optB88-vdW predicts that kotulskite (palladium monotelluride) [#194] has a near-Fermi-level density of states (DOS, window half-width ≈ 0.4 eV) of 0.528 states/eV per atom. HISS gives S_Se (3-fold site) in a sheet of ordered BiSbSe1.5Te1.5 (1 in 6) (remark: doubtful) a conduction band minimum below the vacuum level of 4.98 eV. r2SCAN predicts that InCd2SbO6 [#146] has a theoretical widest DOS gap near the Fermi level E_F of 1.379 eV and a theoretical HOMO-LUMO gap of 1.379 eV. HSE06 predicts that RhIr2Sc4 [#166] has a theoretical band-gap energy of 0.00 eV. PBEsol predicts that the (11-20) surface plane of GaMnInF6 [#149] (8.1 Å film) has an ionisation energy of 5.39 eV. DD-PBE0 predicts that Sc_La in MnLaF5 [#15] (1 in 4) (remark: not the ground state) has a theoretical widest DOS gap near the Fermi level E_F of 7.797 eV, a theoretical HOMO-LUMO gap of 7.797 eV, a total spin moment per cell of 20 μB and a largest local magnetic moment (spin contribution) of 4.478 μB. PBEsol predicts that neutral Ni_Co (next to 4 Co, 2 Ir and 6 Ni) in Ni5Co6Ir [#65] (36-atom cell, from the pure elements) has a formation energy E_f of -0.05 eV. HSE06 gives neutral V_O (site 4 of 9) in US2O9 [#2] (24-atom cell) a theoretical widest DOS gap near the Fermi level E_F of 4.378 eV and a theoretical HOMO-LUMO gap of 4.378 eV. LDA predicts that Hg_Al in Al3AgTi2 [#166] (1 in 12) has a near-Fermi-level density of states (DOS, window half-width ≈ 0.4 eV) of 0.954 states/eV per atom, a total spin moment per cell of 0.002 μB and a largest local magnetic moment (spin contribution) of 0.001 μB. LDA predicts that neutral V_Zr in GaZnZr4 [#124] (24-atom cell, from the pure elements) (remark: doubtful: it includes the strain energy of another functional's geometry) has a formation energy E_f of 3.58 eV. BEEF-vdW gives NiCo2VSi5 [#156] (remark: doubtful: it includes the strain energy of another functional's geometry) a formation enthalpy of -0.36 eV per atom. PET-OMat-S (machine-learned potential) predicts that a neutral Mo vacancy in TaW5Mo2 [I4/mmm] (32-atom cell, from the pure elements) has a formation energy E_f of 3.94 eV.